Computed values

rhombohedral Cd$_3$Ge$_2$MgSe$_3$Te$_3$ (R3m, #160) by DD-RSH-CAM with spin-orbit coupling → computed excess of the least direct gap over the band gap by DD-RSH-CAM 0.16 eV
orthorhombic K$_6$Ni$_3$P$_4$Sb$_2$ (Cmcm, #63) by DD-RSH-CAM with spin-orbit coupling → computed excess of the least direct gap over the band gap by DD-RSH-CAM 0.37 eV
rhombohedral ordered ZnTe$_{0.5}$Se$_{0.5}$ (R3m, #160) by DD-RSH-CAM with spin-orbit coupling → computed excess of the least direct gap over the band gap by DD-RSH-CAM 0.00 eV
InGeSiP (Pmc21) by DD-RSH-CAM with spin-orbit coupling → computed excess of the least direct gap over the band gap by DD-RSH-CAM 0.00 eV
beta-selenium(IV) oxide by DD-RSH-CAM with spin-orbit coupling → computed excess of the least direct gap over the band gap by DD-RSH-CAM 0.20 eV
tetragonal Al$_2$MgP$_4$Sn (I-4, #82) by DD-RSH-CAM with spin-orbit coupling → computed excess of the least direct gap over the band gap by DD-RSH-CAM 0.03 eV
triclinic CsI$_8$In$_4$La (P1, #1) by DD-RSH-CAM with spin-orbit coupling → computed excess of the least direct gap over the band gap by DD-RSH-CAM 0.09 eV
cubic BAs (F-43m) by DD-RSH-CAM with spin-orbit coupling → computed excess of the least direct gap over the band gap by DD-RSH-CAM 2.23 eV